- TaPt₂S₂Se₄ (P3m1): rVV10 atomic volume 21.9 Å3/atom
- Heusler Co2MnGa (Fm-3m), +2% biaxial strain in the (111) plane: N12 atomic volume 11.5 Å3/atom